Q: What does r²SCAN ΔSCF on r²SCAN+rVV10 geometries give for an S atom (bonded to O and Si of the surface) of reacted atomic S (turned into HOS (with OH from the slab, on Si)) on (101) surface of α-cristobalite SiO2 with a single-silanol density of 4.9 nm⁻² (coverage 0.61 per nm²) (remark: its lab check passed, but had no case like this; other products may be lower)?
A: The S 2p3/2 binding energy (referenced to the vacuum level of the adsorbate-free surface, calibrated to one measured line) is 169.55 eV.

Q: What does transition-state theory on RPBE//r²SCAN+rVV10 give for the etch step (*Si)SiCl3 + HCl(g) → *SiH + SiCl4(g) (HCl breaking the last Si-Si back bond) on Si(111) capped by a monolayer of H, one on each topmost Si (1.15 nm² cell) (remark: r2SCAN+rVV10 missed its lab check on barriers)?
A: The base-10 logarithm of the forward rate per unoccupied site in s⁻¹, from the gas at 1 Torr, 25 °C is -35.9, the base-10 logarithm of the forward rate per unoccupied site in s⁻¹, from the gas at 1 Torr, 250 °C is -19.4 and the base-10 logarithm of the forward rate per unoccupied site in s⁻¹, from the gas at 1 Torr, 600 °C is -10.4.

Task: estimate the r²SCAN+rVV10 result for a single Ir atom on unsupported graphene with a 5-7-7-5 Stone-Wales defect (at the transition state for passing through) (remark: the atom heals the defect; the highest hop lies on one face, not in the crossing).
Answer: normal distance to the central plane of the 2D layer 1.52 angstrom, Bader charge of Ir 0.39 e, Hirshfeld magnetic moment of Ir 0.65 Bohr magnetons, spin moment of the whole cell (N↑ − N↓) 1 Bohr magnetons, shortest Ir–C distance d_min 1.90 angstrom and E_def(sheet) 6.36 eV

Task: estimate the ωB97M-V//r²SCAN+rVV10 result for CHF3 adsorbed on Ge(100)-(2×1), with one H on each dimer atom (coverage 0.78 per nm², intact) (remark: not checked against measurements).
Answer: adsorption energy, negative when adsorption is favourable -0.23 eV